First-principles data

| formula | space group | theory | total magnetic moment per atom [μB per atom] |
|---|---|---|---|
| ordered PtGe0.5Si0.5Te | P-1 | r²SCAN+rVV10 | 0.00 |